{"compound": "the gas-phase dissociative ionization e⁻ + AsMe2(NEtMe) → AsMe(NEtMe)⁺ + CH3 + 2 e⁻", "method": "CCSD(T)//ωB97X-D3(BJ)", "remark": "not checked against measurements", "thermochemical threshold energy at 0 K [eV]": 8.82}
{"compound": "elementary step SiH3N(CH3)2* → SiH2N(CH3)2* + H* on the Si termination of C54-TiSi2(111) at 8.8 nm⁻² Si precoverage", "system": "1.36 nm² cell", "method": "r2SCAN+rVV10//rev-vdW-DF2", "remark": "the same calculation in rev-vdW-DF2 missed its lab check on clean surfaces' barriers", "activation barrier from the adsorbed reactant [eV]": 0.69, "reverse activation barrier from the separately adsorbed products [eV]": 1.00, "energy of the transition state relative to the gas-phase reactant [eV]": -0.29}
{"compound": "amorphous indium gallium oxide with an atomic In:Ga ratio of 1:5", "system": "O atom (of a hydroxyl; neighbours Ga at 1.96 Å (which has 5 O), In at 2.15 Å (6 O); H at 0.995 Å; 1.0 Å from the defect) at interstitial H (charge +1; as a hydroxyl; nearest metals Ga at 2.4 Å, Ga at 2.5 Å, In at 2.5 Å, Ga at 2.8 Å and Ga at 2.9 Å)", "method": "LAK with a full core hole on r2SCAN geometries", "remark": "such values missed their lab check; a learned potential made the glass", "shift of the onset of the O K-edge absorption (relative to the same atom without the defect) [eV]": 1.88, "shift of the centroid of the O K-edge absorption (relative to the same atom without the defect) [eV]": 0.95}
{"compound": "a Ge vacancy with added 4 H near the interface of pseudomorphic Si0.5Ge0.5 on Si(001)", "system": "3.5 Å into the Si0.5Ge0.5 from interface 1", "method": "HISS", "remark": "one site in one model; shallow levels aren't counted", "stable charge across the gap of Si0.5Ge0.5 [e]": 0.00}
{"compound": "polar o-HfO2 with 6.25% of the cations replaced by Ba and 3.12% of the O sites left vacant as compensation", "system": "(001) film at -2% biaxial strain, one quasi-random Hf30Ba2O62 cell", "method": "r2SCAN+rVV10", "effective coordination number of Ba": 6.7, "mean bond length of Ba [Å]": 2.583, "effective coordination number of Hf": 6.6, "mean bond length of Hf [Å]": 2.111, "effective coordination number of O": 3.2, "mean bond length of O [Å]": 2.111}
{"compound": "amorphous indium gallium zinc oxide with an atomic ratio of In:Ga:Zn = 2:3:1", "system": "In atom (bonded to 4 O; 3.90 Å from the defect) at interstitial H (charge +1; as a hydroxyl; nearest metals Ga at 2.4 Å, Ga at 2.5 Å, Ga at 2.9 Å, Ga at 2.9 Å and In at 3.4 Å)", "method": "r²SCAN", "remark": "not checked against measurements; a learned potential made the glass; without the cell's charged background, about 0.2 eV higher per unit of positive charge; with the core hole its sign may differ", "initial-state In 1s binding-energy shift (relative to its element's mean in the defect-free film) [eV]": 0.43, "initial-state In 1s binding-energy shift (relative to the same atom without the defect) [eV]": 0.07}
{"compound": "amorphous In-Ga-Zn oxide (In:Ga:Zn = 2:1:3)", "system": "Zn atom (neighbours O at 1.96, 1.99 and 1.99 Å; H at 1.65 Å; nearest metal Zn at 2.81 Å; 1.65 Å from the defect) at an O vacancy holding two H (charge +2; as one H on metal and a hydroxyl; the missing O was bonded to 1 Ga and 3 Zn; nearest metals Zn at 1.9 Å, Zn at 2.0 Å, Zn at 2.3 Å, Ga at 3.1 Å and Zn at 3.4 Å)", "method": "LAK ΔSCF on r2SCAN geometries", "remark": "not checked against measurements; a learned potential made the glass; without the cell's charged background, about 0.2 eV higher per unit of positive charge", "core-level Zn 2p binding-energy shift (relative to its element's mean in the defect-free film) [eV]": -0.17}
{"compound": "short-circuited metal-insulator-metal stack (metal: Pt(111), insulator: wurtzite Al0.67Sc0.33N(0001))", "system": "8 cation planes thick, ordered alloy with zigzag chains of the rarer cation, fcc Pt strained to fit the film, abrupt single-domain model, with Hf in place of all the outermost cations at its top interface, polarized toward the top interface", "method": "r2SCAN+rVV10", "remark": "not checked against measurements", "out-of-plane polarization in the film's middle as a share of the bulk's [%]": 95}